Computed values

ZrAuAl2 [P4/mmm, tetragonal], (212) facet | DFT-r2SCAN | E_surf: 1.8 J m⁻²
Mg2CdWO6 [P21, monoclinic], (012) facet | DFT-r2SCAN | E_surf: 1.2 J m⁻²
Mg4Hg [I4/m, tetragonal], (110) facet | DFT-r2SCAN | E_surf: 0.7 J m⁻²
Pt3Si2 [Cmcm, orthorhombic], (100) facet | DFT-r2SCAN | E_surf: 1.3 J m⁻²